| Compound | Case | Functional | Remark | Interstitial-F binding energy (positive if bound) relative to 2 separate F_i 5.4 Å into amorphous InGa3Zn2O8, Fermi energy at the a-InGa3Zn2O8 VBM [eV] | Binding energy (positive if bound) relative to 2 separate atoms of interstitial F 5.4 Å into the amorphous InGa3Zn2O8, Fermi level at mid-gap of amorphous InGa3Zn2O8 [eV] | Interstitial-F binding energy (positive if bound) relative to 2 separate F_i 5.4 Å into amorphous InGa3Zn2O8, Fermi energy at the a-InGa3Zn2O8 CBM [eV] |
|---|---|---|---|---|---|---|
| complex of one oxygen vacancy and 2 fluorine atoms near the a-HfO2/a-InGa3Zn2O8 interface | at a depth of 1.4 Å in amorphous InGa3Zn2O8 from interface 1 | r2SCAN meta-GGA | one site in one model; includes a wider rearrangement of the stack; a lower structure may be missing; not checked against measurements | -1.77 | 1.10 | 1.10 |